{"formula": "YNiO3", "sg": "Pnma", "xc": "r2SCAN, by a search for non-collinear orders", "total magnetization from a noncollinear calculation [μB per formula unit]": 1.00}
{"formula": "L10 MnPd", "xc": "LDA, by a search for non-collinear orders", "total magnetization from a noncollinear calculation [μB per formula unit]": 0.00}
{"formula": "NaLiFe2Si4O12", "sg": "C2", "xc": "r2SCAN+U, by a search for non-collinear orders", "total magnetization from a noncollinear calculation [μB per formula unit]": 0.00}
{"formula": "hexagonal Zr2Fe3Al", "sg": "#194", "xc": "r2SCAN, by a search for non-collinear orders", "total magnetization from a noncollinear calculation [μB per formula unit]": 0.00}